Calculated properties

r²SCAN on HSE06 geometries predicts that Ca on Al's site next to F on O's site in α-Al2O3 in R-3c (charge +1, spin 1/2, about C1 symmetry, nucleus: Ca with 5 O at 2.07 to 2.30 Å and 1 F at 2.10 Å, part of the defect, 4.06 Å from the atom with the most spin) (remark: the isotropic part lacks core polarization) has a ⁴³Ca Fermi contact coupling of -10.2 MHz and an anisotropic ⁴³Ca hyperfine constant b (A∥ = a + 2b) of -3.87 MHz.